First-principles data

According to LAK on r²SCAN geometries, an H on metal at interstitial H (charge -1) in amorphous InGaZnO4 cooled from the melt at 270 K/ps (remark: such values missed their lab check, which had only other elements; a learned potential made the glass; some sites aren't minima in HSE06; some sites include a lasting rearrangement of the glass; most sites probably have a lower form) has a size of the quadrupole coupling C_Q of ²H (mean over the 3 sites where it's bonded to 2 Zn) of 0.053 MHz.